Computed values

Within SOGGA, a slab model of the (110) surface of TiCo₂Si (t ≈ 8 Å, outermost Co atoms replaced with Fe) (remark: doubtful) is found to have an average DOS within approximately ±0.2 eV of the Fermi level of 0.773 states/eV per atom. Within DFT-LDA, VCr3 (Cmcm) is found to have an average DOS within approximately ±0.4 eV of the Fermi level of 0.642 states/eV per atom. Nb substituting for Ni in CsCl-type NiAl (1/16 substitution) was studied in SOGGA, where its average DOS within approximately ±0.4 eV of the Fermi level equals 0.525 states/eV per atom. Ge substituting for Au in A15 V₃Au (No. 223) (1/8 substitution) was studied in PBEsol+DMFT, where its largest long-lived d-shell local moment in the paramagnetic state equals 0.558 Bohr magnetons and its maximum short-time (τ = 0) d-shell moment equals 1.991 Bohr magnetons. The (100) facet of Sc₄AsTe₃ (No. 139) (11.4 Å thin film) was studied in hybrid DFT (HSE06), where its average DOS within approximately ±0.2 eV of the Fermi level equals 0.551 states/eV per atom. Ba₃SrTa₂O₉ (No. 164) was studied in AM05, where its calculated widest band gap in the vicinity of the Fermi level equals 3.427 eV and its calculated E_LUMO − E_HOMO equals 3.427 eV. Within hybrid DFT (HSE06), Sb substituting for As (site 4 of 4) in In4GaPAs4 (Cm) (12.5% Sb) is found to have a calculated widest band gap in the vicinity of the Fermi level of 0.537 eV and a calculated E_LUMO − E_HOMO of 0.537 eV. P substituting for Ge in MgGeAs₂ (No. 122) (1/8 substitution) was studied in DFT (PBEsol), where its calculated widest band gap in the vicinity of the Fermi level equals 0.546 eV and its calculated E_LUMO − E_HOMO equals 0.000 eV. RbInPo (No. 63) was studied in hybrid DFT (HSE06), where its average DOS within approximately ±0.2 eV of the Fermi level equals 0.036 states/eV per atom. Within Hartree-Fock, a neutral missing Ge atom in SnGe₂N₄ (No. 227) (supercell of 28 atoms) (remark: doubtful: the run may have ended in a false, metastable or unconverged electronic or spin state) is found to have a calculated widest band gap in the vicinity of the Fermi level of 0.244 eV and a calculated E_LUMO − E_HOMO of 0.000 eV. A slab model of the (101) surface of Nb₂Co (~10 Å thick) was studied in BLYP, where its E_vac − EF equals 3.32 eV. Sc₂Rh₆B (No. 225) was studied in r²SCAN+SOC, where its average DOS within approximately ±0.2 eV of the Fermi level equals 0.605 states/eV per atom. ZrNi₂In₅ (No. 12) was studied in OFR2, where its average DOS within approximately ±0.4 eV of the Fermi level equals 0.377 states/eV per atom. Within r²SCAN+rVV10, a freestanding sheet of NiI₃ (No. 148) (1L) is found to have a cleavage energy of 0.25 J/m^2. Lu2ZrO5 (Cmcm) was studied in SevenNet-l3i5 (machine-learned potential), where its heat of formation equals -3.57 eV per atom. Within GAM, a neutral Al vacancy (next to 4 As) in Al6As5Sb (C222) (24-atom cell, from the pure elements) (remark: doubtful: it includes the strain energy of another functional's geometry) is found to have a formation enthalpy of 2.03 eV.